First-principles data

optB88-vdW predicts that zinc-site indium in manganese ruthenium zinc nitride (Mn₂RuZnN) [P4/mmm, #123] (1/8 substitution) has a density of states within about 0.4 eV of the Fermi energy of 0.727 states/eV per atom, a total magnetic moment per cell of 0.001 Bohr magnetons and a maximum spin magnetic moment on a single atom of 2.209 Bohr magnetons.
PBEsol gives neutral hydrogen in an interstitial position in sodium mercury bismuth fluoride (NaHgBiF₆) [P3, #143] (cell size N_atoms = 27) a total magnetic moment per cell of 1 Bohr magnetons and a maximum spin magnetic moment on a single atom of 0.282 Bohr magnetons.